Calculated properties

ScIn2GaN4 in C2/m
functional: r2SCAN
shortest distance between two atoms: 2.175 Å

HfSeTe in Cm, 2D sheet, 1 layer
functional: r2SCAN+D3(BJ)
cleavage energy: 0.32 J/m2

TiPtAu7 in Imm2
functional: r2SCAN+SOC
remark: doubtful: it includes the strain energy of another functional's geometry
formation energy: -0.15 eV/atom

distrontium stannate in P4_2/ncm
functional: HSE06
remark: doubtful: it includes the strain energy of another functional's geometry
formation energy: -2.48 eV/atom

Ba3Zr2TaO9 in P-3m1, F substituting for O (next to 2 Zr), 1 in 18
functional: r2SCAN+rVV10
density of states within about 0.4 eV of the Fermi level: 0.220 states/eV per atom

TiAu2Zn2 in Cmcm
functional: BEEF-vdW
formation energy: -0.23 eV/atom

NiAg2Al3 in P-6m2, neutral Ni vacancy defect (Vac_Ni), 24-atom cell
functional: rSCAN
density of states within about 0.4 eV of the Fermi level: 0.277 states/eV per atom

magnesium germanium nitride in I-42d
functional: LDA
mean electron effective mass: 0.25 m_e

TaW3Se6Te2 in Pmm2, Bi substituting for Se (Bi_Se) (site 1 of 3), 8.33% Bi
functional: HSE12s
density of states within about 0.4 eV of the Fermi level: 0.334 states/eV per atom

CuIrS2 in C2/m
functional: HSE06
lattice constant a: 12.42 Å
lattice constant b: 3.566 Å
lattice constant c: 6.278 Å
density: 7.874 g/cm³
mean distance to the nearest neighbour: 2.276 Å
β of the conventional cell: 103.9 °

PtTe2 in Pa-3, neutral Te interstitial, 24-atom cell
functional: PBEsol
calculated gap between filled and empty levels: 0.000 eV

Sc2HfIn3 in P4/mmm, (1 0 1)-oriented surface, 6.1 Å film
functional: rev-vdW-DF2
work function: 3.85 eV

RuTlF6 in R-3m, (11-20)-oriented surface, 15.5 Å film
functional: r2SCAN
largest spin moment on one atom: 1.824 μB

MnGeSe4 in P2/m
functional: rVV10
volume: 22.7 Å³/atom

iron trigallide in P4_2/mnm, Mn substituting for Ga (Mn_Ga) (3-fold site), 1 in 24
functional: r2SCAN
remark: doubtful
lattice constant a: 6.188 Å
lattice constant c: 6.554 Å
mean distance from the doped site to its 3 nearest neighbours: 2.511 Å
change in volume per atom: 0.985 %

CaPd2GaGe in P4/nmm, (100) surface, 6.2 Å film
functional: r2SCAN
work function: 3.88 eV

TiFe2Rh in F-43m, (110) surface, 4.2 Å film
functional: PBEsol
remark: doubtful
work function: 4.49 eV

Y4ZnGa3 in Pmm2, neutral Zn vacancy defect (Vac_Zn), 32-atom cell, from the pure elements
functional: HSE06
remark: doubtful: it includes the strain energy of another functional's geometry
formation energy: 1.57 eV

AgCuAl2S4 in I-42m, (1 0 0)-oriented surface, 8.0 Å film
functional: r2SCAN
ionization energy: 6.02 eV

HfCuGeSi in P4/nmm, (1 0 0)-oriented surface, 11.1 Å film
functional: PBEsol
calculated band gap: 0.00 eV

Mn3Fe in I4/mmm, (1 0 0)-oriented surface, 8.7 Å film
functional: PBEsol
remark: doubtful
surface energy: 3.46 J/m2

SrRuSb2 in P4/nmm, (100) surface, 6.5 Å film
functional: PBEsol
remark: doubtful
density of states within about 0.2 eV of the Fermi level: 0.688 states/eV per atom

Pb2Si7C in Cm
functional: PBEsol
volume: 21.3 Å³/atom

Ti2Ta in P6/mmm
functional: EAM (force field)
volume: 18.1 Å³/atom

Y4Sc3InN8 in P2/m, neutral Sc vacancy defect (Vac_Sc) (site 1 of 2), 32-atom cell
functional: r2SCANh
calculated widest gap near the Fermi level: 0.848 eV
calculated gap between filled and empty levels: 0.000 eV
net spin moment of the cell: 3 μB
largest spin moment on one atom: 0.417 μB

Y2FeIn8 in Cmmm, Hg substituting for In (site 2 of 3), 1 in 24
functional: r2SCAN
density of states within about 0.4 eV of the Fermi level: 0.427 states/eV per atom
spin polarisation near the Fermi level: -15.25 %
largest spin moment on one atom: 2.478 μB

Sc4CdGa11 in Ama2, far pair
functional: LDA
density of states within about 0.4 eV of the Fermi level: 0.361 states/eV per atom

Sb8Se3 in C2/m
functional: BEEF-vdW
density of states within about 0.4 eV of the Fermi level: 0.166 states/eV per atom

Cd3ZnSSe3 in Amm2
functional: vdW-DF-cx
remark: doubtful: it includes the strain energy of another functional's geometry
formation energy: -0.56 eV/atom

HfZrS2Se2 in C2/m
functional: PET-OMAD-S+D3(BJ) (machine-learned potential)
volume: 21.6 Å³/atom

Si2GeSn in R-3m, B substituting for Si (next to 3 Ge and 1 Sn), 1 in 16
functional: r2SCAN
substitution energy: 1.24 eV

C14 NbCo2 in P63/mmc, Ta substituting for Nb, 1 in 12
functional: SevenNet-0 (machine-learned potential)
substitution energy: -0.25 eV